HSE06 on r²SCAN geometries predicts that an O atom (bonded to 2 Ga and 1 Zn; 3.37 Å from the defect) at an O vacancy holding two H (charge +2; as one H on metal and a hydroxyl; the missing O was bonded to 2 Ga and 1 Zn; nearest metals Ga at 1.9 Å, Ga at 1.9 Å, Ga at 2.9 Å, Zn at 3.0 Å and Zn at 3.3 Å) in amorphous gallium zinc oxide with an atomic Ga:Zn ratio of 1:2 (remark: such values missed their lab check; a learned potential made the glass) has a quadrupole coupling C_Q of ¹⁷O of 5.11 MHz.

HSE06 on r²SCAN geometries predicts that an O atom (bonded to 4 In; 3.75 Å from the defect) at an O vacancy (charge +2; the missing O was bonded to 3 In; nearest metals In at 2.0 Å, In at 2.0 Å, In at 2.2 Å, In at 3.4 Å and In at 3.4 Å) in amorphous In-Zn oxide (In:Zn = 2:1) (remark: such values missed their lab check; a learned potential made the glass; the sign means little, as η is near 1) has a quadrupole coupling C_Q of ¹⁷O of 2.54 MHz.

LAK on r²SCAN geometries gives an O atom (bonded to 1 In and 3 Zn; 3.10 Å from the defect) at an O vacancy (charge +2; the missing O was bonded to 2 In and 2 Zn; nearest metals Zn at 2.3 Å, In at 2.3 Å, In at 2.4 Å, Zn at 2.9 Å and Zn at 3.2 Å) in a-InGaZnO (In:Ga:Zn = 1:1:2) (remark: such values missed their lab check; a learned potential made the glass; includes a lasting rearrangement of the glass) a quadrupole coupling C_Q of ¹⁷O of 2.53 MHz.

HSE06 on r²SCAN geometries predicts that an O atom (bonded to 3 Ga; 2.81 Å from the defect) at an O vacancy holding two H (charge +2; as one H on metal and a hydroxyl; the missing O was bonded to 3 Ga; nearest metals Ga at 1.9 Å, Ga at 2.3 Å, Ga at 2.5 Å, Ga at 2.7 Å and Ga at 2.9 Å) in amorphous Ga2O3 (a-Ga2O3) (remark: such values missed their lab check; a learned potential made the glass) has a quadrupole coupling C_Q of ¹⁷O of 5.21 MHz.

HSE06 on r²SCAN geometries predicts that an O atom (bonded to 3 In and 1 Ga at 2.00 to 2.32 Å) in a-InGaZnO (In:Ga:Zn = 3:1:1) (defect-free, quenched sample 6) (remark: such values missed their lab check; a learned potential made the glass) has a quadrupole coupling C_Q of ¹⁷O of 2.46 MHz.

HSE06 on r²SCAN geometries predicts that an O atom (bonded to 3 In and 1 Ga; 2.59 Å from the defect) at interstitial H (charge -1; as H on metal; nearest metals In at 1.8 Å, In at 2.3 Å, Ga at 2.4 Å, Ga at 2.6 Å and Ga at 2.9 Å) in amorphous indium gallium oxide with an atomic In:Ga ratio of 3:1 (remark: such values missed their lab check; a learned potential made the glass; it may ionize in a larger cell; usually not the lowest form at this charge) has a quadrupole coupling C_Q of ¹⁷O of -2.20 MHz.

r2SCAN predicts that an O atom (bonded to 2 In and 1 Ga; 2.65 Å from the defect) at interstitial H (charge -1; as H on metal; nearest metals In at 1.9 Å, In at 1.9 Å, Ga at 2.3 Å, In at 3.2 Å and Ga at 3.3 Å) in amorphous In-Ga oxide (In:Ga = 2:1) (remark: such values missed their lab check; a learned potential made the glass; usually not the lowest form at this charge) has a quadrupole coupling C_Q of ¹⁷O of 3.93 MHz and a field-gradient asymmetry η of 0.53.

HSE06 on r²SCAN geometries predicts that an O atom (bonded to 1 In and 2 Ga; 3.66 Å from the defect) at an O vacancy with one H 3.7 Å away (charge -1; as H on metal; the missing O was bonded to 1 In, 1 Ga and 1 Zn; the metals nearest to the vacant site are In at 2.2 Å, In at 2.6 Å, Ga at 3.3 Å, Zn at 3.6 Å and Ga at 3.8 Å) in amorphous In-Ga-Zn oxide (In:Ga:Zn = 2:1:1) (remark: such values missed their lab check; a learned potential made the glass; it may ionize in a larger cell; metals trap two of the electrons, and in HSE06 such forms are almost never as stable as charge +1; includes a lasting rearrangement of the glass) has a quadrupole coupling C_Q of ¹⁷O of 5.73 MHz.

LAK on r²SCAN geometries predicts that an O atom (bonded to 3 Ga and 1 Zn; 2.94 Å from the defect) at interstitial H (charge +1; as a hydroxyl; nearest metals Zn at 2.4 Å, Ga at 2.4 Å, Ga at 2.5 Å, Zn at 2.6 Å and Ga at 2.7 Å) in amorphous Ga-Zn oxide (Ga:Zn = 2:1) (remark: such values missed their lab check; a learned potential made the glass) has a quadrupole coupling C_Q of ¹⁷O of 3.87 MHz.

HSE06 on r²SCAN geometries gives an O atom (of a hydroxyl; neighbours Ga at 1.95 Å (which has 5 O), Ga at 2.06 Å (5 O), In at 2.39 Å (6 O); H at 0.973 Å; 0.97 Å from the defect) at interstitial H (charge +1; as a hydroxyl; nearest metals Ga at 2.3 Å, Ga at 2.4 Å, In at 2.8 Å, Ga at 3.0 Å and Ga at 3.0 Å) in amorphous indium gallium oxide with an atomic In:Ga ratio of 1:2 (remark: such values missed their lab check; a learned potential made the glass) a quadrupole coupling C_Q of ¹⁷O of 6.57 MHz and a field-gradient asymmetry η of 0.76.

LAK on r²SCAN geometries gives an O atom (bonded to 3 In and 1 Ga; 3.90 Å from the defect) at an O vacancy holding one H (charge +1; as H on metal; the missing O was bonded to 1 In, 1 Ga and 1 Zn; nearest metals Ga at 1.8 Å, In at 2.1 Å, Zn at 2.3 Å, Ga at 3.1 Å and In at 3.7 Å) in amorphous In-Ga-Zn oxide (In:Ga:Zn = 3:2:1) (remark: such values missed their lab check; a learned potential made the glass; the sign means little, as η is near 1) a quadrupole coupling C_Q of ¹⁷O of 2.24 MHz.

HSE06 on r²SCAN geometries gives an O atom (bonded to 2 Ga and 1 Zn; 3.55 Å from the defect) at interstitial H (charge -1; as a hydroxyl; nearest metals Zn at 2.4 Å, Ga at 2.4 Å, Ga at 2.4 Å, Ga at 2.5 Å and Ga at 2.7 Å) in a-InGaZnO (In:Ga:Zn = 1:4:1) (remark: such values missed their lab check; a learned potential made the glass; metals trap two of the electrons, and in HSE06 such forms are almost never as stable as charge +1; includes a lasting rearrangement of the glass) a quadrupole coupling C_Q of ¹⁷O of 4.18 MHz.